Ce on Zn's site in wurtzite ZnO (space group P63mc) (charge +2, no free-carrier scattering, 1e20 defects/cm³) was studied in r2SCAN + T-matrix and Boltzmann transport (remark: this method missed its lab check on dopants that give free carriers; the defect's scattering is probably a little low; the longest shear waves are probably too slow), where its average defect scattering rate of 0.5 THz phonons from the force-constant difference alone equals 0.55 ns⁻¹ and its average defect scattering rate of 1 THz phonons from the force-constant difference alone equals 6.2 ns⁻¹.
Interstitial Cu in α-Al2O3 (space group R-3c) (charge +2, 1 unpaired electron, no free-carrier scattering, 1e20 defects/cm³) was studied in r2SCAN + T-matrix and Boltzmann transport (remark: this method missed its lab check on dopants that give free carriers; the defect's scattering is probably a little low; leaves out scattering by the defect's spin or reorientation), where its average defect scattering rate of 2 THz phonons from the force-constant difference alone equals 35 ns⁻¹, its average defect scattering rate of 3 THz phonons from the force-constant difference alone equals 340 ns⁻¹, its average defect scattering rate of 4 THz phonons from the force-constant difference alone equals 190 ns⁻¹, its average defect scattering rate of 6 THz phonons from the force-constant difference alone equals 150 ns⁻¹, its average defect scattering rate of 8 THz phonons from the force-constant difference alone equals 200 ns⁻¹ and its average defect scattering rate of 12 THz phonons from the force-constant difference alone equals 190 ns⁻¹.
A C interstitial defect in MgO (1×10²⁰ cm⁻³ of defects in the +4 charge state, neglecting phonon-carrier scattering) was studied in PBEsol (partly with r2SCAN force constants) + T-matrix and Boltzmann transport (remark: the same calculation in r2SCAN missed its lab check on dopants that give free carriers; the defect's scattering is probably a little low), where its average defect scattering rate of 2 THz phonons from the force-constant difference alone equals 14 ns⁻¹, its average defect scattering rate of 3 THz phonons from the force-constant difference alone equals 56 ns⁻¹, its average defect scattering rate of 4 THz phonons from the force-constant difference alone equals 200 ns⁻¹, its average defect scattering rate of 6 THz phonons from the force-constant difference alone equals 260 ns⁻¹, its average defect scattering rate of 8 THz phonons from the force-constant difference alone equals 310 ns⁻¹ and its average defect scattering rate of 12 THz phonons from the force-constant difference alone equals 380 ns⁻¹.
Within HSE06 (partly with r2SCAN force constants) + T-matrix and Boltzmann transport, a substitutional Li impurity at the Ga site in ZnInGaO4 (space group R3m) (ordered model, q = -2, n_def = 1×10²⁰ cm⁻³, without phonon-carrier scattering) (remark: the same calculation in r2SCAN missed its lab check on dopants that give free carriers; the defect's scattering is probably a little low; the real, disordered material conducts heat much less well) is found to have an average defect scattering rate of 0.5 THz phonons from the force-constant difference alone of 0.038 ns⁻¹ and an average defect scattering rate of 1 THz phonons from the force-constant difference alone of 0.69 ns⁻¹.
A substitutional Sb impurity at the Ga site in GaN (defect charge +1, spin moment 1 μB, 1×10²⁰ defects per cm³, phonon-electron scattering not included) was studied in PBEsol (partly with r2SCAN force constants) + T-matrix and Boltzmann transport (remark: the same calculation in r2SCAN missed its lab check on dopants that give free carriers; the defect's scattering is probably a little low; leaves out scattering by the defect's spin or reorientation), where its average defect scattering rate of 1 THz phonons from the force-constant difference alone equals 0.87 ns⁻¹, its average defect scattering rate of 1.5 THz phonons from the force-constant difference alone equals 6.4 ns⁻¹, its average defect scattering rate of 2 THz phonons from the force-constant difference alone equals 39 ns⁻¹, its average defect scattering rate of 3 THz phonons from the force-constant difference alone equals 170 ns⁻¹, its average defect scattering rate of 4 THz phonons from the force-constant difference alone equals 67 ns⁻¹ and its average defect scattering rate of 6 THz phonons from the force-constant difference alone equals 36 ns⁻¹.
A substitutional Cu impurity at the Ga site in α-Ga2O3 (defect conc. 1E20/cm³, zero charge, 2 unpaired e⁻) was studied in PBEsol (partly with r2SCAN force constants) + T-matrix and Boltzmann transport (remark: the same calculation in r2SCAN missed its lab check; leaves out scattering by the defect's spin or reorientation), where its average defect scattering rate of 1.5 THz phonons from the force-constant difference alone equals 0.13 ns⁻¹, its average defect scattering rate of 2 THz phonons from the force-constant difference alone equals 0.45 ns⁻¹, its average defect scattering rate of 3 THz phonons from the force-constant difference alone equals 3.2 ns⁻¹, its average defect scattering rate of 4 THz phonons from the force-constant difference alone equals 13 ns⁻¹, its average defect scattering rate of 6 THz phonons from the force-constant difference alone equals 11 ns⁻¹ and its average defect scattering rate of 8 THz phonons from the force-constant difference alone equals 18 ns⁻¹.
Y on Si's site in 3C-SiC (space group F-43m) (neutral, 1 unpaired electron, 1e20 defects/cm³) was studied in HSE06 (partly with r2SCAN force constants) + T-matrix and Boltzmann transport (remark: the same calculation in r2SCAN missed its lab check; leaves out scattering by the defect's spin or reorientation; from a small supercell, whose images affect the defect strongly), where its average defect scattering rate of 2 THz phonons from the force-constant difference alone equals 0.76 ns⁻¹, its average defect scattering rate of 3 THz phonons from the force-constant difference alone equals 5.3 ns⁻¹, its average defect scattering rate of 4 THz phonons from the force-constant difference alone equals 35 ns⁻¹, its average defect scattering rate of 6 THz phonons from the force-constant difference alone equals 240 ns⁻¹, its average defect scattering rate of 8 THz phonons from the force-constant difference alone equals 140 ns⁻¹ and its average defect scattering rate of 12 THz phonons from the force-constant difference alone equals 56 ns⁻¹.
A substitutional Cl impurity at the O site in rutile SnO2 (space group P42/mnm) (1×10²⁰ cm⁻³ of defects in the +1 charge state, neglecting phonon-carrier scattering) was studied in PBEsol (partly with r2SCAN force constants) + T-matrix and Boltzmann transport (remark: the same calculation in r2SCAN missed its lab check on dopants that give free carriers; the defect's scattering is probably a little low), where its average defect scattering rate of 1.5 THz phonons from the force-constant difference alone equals 0.73 ns⁻¹, its average defect scattering rate of 2 THz phonons from the force-constant difference alone equals 4.4 ns⁻¹, its average defect scattering rate of 3 THz phonons from the force-constant difference alone equals 58 ns⁻¹, its average defect scattering rate of 4 THz phonons from the force-constant difference alone equals 50 ns⁻¹, its average defect scattering rate of 6 THz phonons from the force-constant difference alone equals 66 ns⁻¹ and its average defect scattering rate of 8 THz phonons from the force-constant difference alone equals 52 ns⁻¹.